compound & case & method & remark & ⁶⁷Zn NMR quadrupolar coupling parameter C_Q [MHz] \\
\hline
amorphous InGaZnO4 (cooled at 3 K/ps) & Zn atom (bonded to 4 O; 2.74 Å from the defect) at an O vacancy holding two H (charge 0; as two H on metals; the missing O was bonded to 3 Ga; nearest metals Ga at 1.6 Å, Ga at 2.1 Å, Ga at 2.8 Å, Ga at 2.9 Å and Zn at 3.3 Å) & LAK on r2SCAN geometries & such values missed their lab check; a learned potential made the glass; includes a lasting rearrangement of the glass & 12.5 \\